Simulation summary

* HfSeTe in Pm, sheet, 1 layer: rVV10 energy of cleavage 0.40 J/m²
* rhombohedral LaH$_2$Cl in R-3m, 2D sheet, layer count 3: PET-OMat-S+D3(BJ) (machine-learned potential) energy of cleavage 0.29 J/m²
* monoclinic IrNiSe$_4$ in C2/m, 2D sheet, 1L: rVV10 energy of cleavage 0.75 J/m²
* monoclinic Pb$_2$HgO$_2$Cl$_2$ in C2/m, 2D sheet, layer count 2: rev-vdW-DF2 energy of cleavage 0.42 J/m²
* tetragonal ruthenium monosulfide in P4/nmm, 2D sheet, 1L: rVV10 energy of cleavage 0.49 J/m²
* monoclinic TaSnS$_4$ in C2/m, 2D sheet, layer count 5: rVV10 energy of cleavage 0.41 J/m²
* monoclinic TaPtS$_2$Se$_2$ in Cm, 2D sheet, layer count 2: r2SCAN+D3(BJ) energy of cleavage 0.46 J/m²
* HfZr3S8 in R-3m, sheet, 2 layers: rev-vdW-DF2 energy of cleavage 0.31 J/m²
* orthorhombic germanium monosulfide in Pnma, 2D sheet, layer count 2: r2SCAN+rVV10 energy of cleavage 0.49 J/m²
* TiP2O6F2 in P-3m1, sheet, 3 layers: rVV10 energy of cleavage 0.30 J/m²
* orthorhombic GeSSe in Pmm2, 2D sheet, layer count 2: rVV10 energy of cleavage 0.37 J/m²
* monoclinic arsenic trioxide in P2$_1$, 2D sheet, layer count 2: MACE-MPA-0+D3(BJ) (machine-learned potential) energy of cleavage 0.37 J/m²
* monoclinic InSb$_5$Te$_9$ in Cm, 2D sheet, layer count 2: r2SCAN+D3(BJ) energy of cleavage 0.34 J/m²
* monoclinic AsP$_3$ in Cm, 2D sheet, 1L: r2SCAN+D3(BJ) energy of cleavage 0.29 J/m²
* rhombohedral aluminum chloride in R-3, 2D sheet, layer count 4: PET-OMAD-S+D3(BJ) (machine-learned potential) energy of cleavage 0.26 J/m²
* 4Hb-tantalum disulfide in P6$_3$/mmc, 2D sheet, layer count 3: rVV10 energy of cleavage 0.58 J/m²
* W2ReS5Se in Cm, No. 8, 2D sheet, 2 layers: r2SCAN+D3(BJ) energy of cleavage 0.49 J/m²
* PbAt2 in P63mc, sheet, 2 layers: r2SCAN+rVV10 energy of cleavage 0.22 J/m²
* monoclinic RhGaSe$_3$ in P2$_1$/m, 2D sheet, layer count 3: HSE06+D3 energy of cleavage 0.24 J/m²
* orthorhombic germanium diarsenide in Pbam, 2D sheet, layer count 2: PET-OMat-S+D3(BJ) (machine-learned potential) energy of cleavage 0.47 J/m²
* monoclinic W$_2$S$_3$Te in P2/m, 2D sheet, 1L: r2SCAN+D3(BJ) energy of cleavage 0.46 J/m²
* monoclinic TiSnPt$_2$Se$_8$ in Cm, 2D sheet, layer count 2: HSE06+D3 energy of cleavage 0.25 J/m²
* HfTe2 in R-3m, sheet, 1 layer: r2SCAN+D3(BJ) energy of cleavage 0.31 J/m²
* monoclinic SnGeSe$_2$ in P2$_1$/c, 2D sheet, layer count 2: r2SCAN+rVV10 energy of cleavage 0.50 J/m²
* ZrSHBr in R3m, sheet, 2 layers: r2SCAN+D3(BJ) energy of cleavage 0.49 J/m²
* monoclinic WMoS$_4$ in Cm, 2D sheet, 1L: PET-OMat-S+D3(BJ) (machine-learned potential) energy of cleavage 0.49 J/m²
* monoclinic Mo$_2$SSe$_2$Te in Cm, 2D sheet, layer count 4: rVV10 energy of cleavage 0.49 J/m²
* monoclinic PoHgSe$_2$ in C2/m, 2D sheet, layer count 2: rVV10 energy of cleavage 0.59 J/m²
* trigonal Hf$_2$ZrS$_3$Se$_3$ in P31m, 2D sheet, layer count 2: rVV10 energy of cleavage 0.40 J/m²
* monoclinic HfTa$_2$Se$_6$ in C2/m, 2D sheet, layer count 2: r2SCAN+D3(BJ) energy of cleavage 0.45 J/m²
* rhombohedral CdAt$_2$ in R-3m, 2D sheet, 1L: r2SCAN+D3(BJ) energy of cleavage 0.22 J/m²
* monoclinic CdSn$_2$O$_2$Br$_2$ in C2/m, 2D sheet, layer count 2: r2SCAN+rVV10 energy of cleavage 0.29 J/m²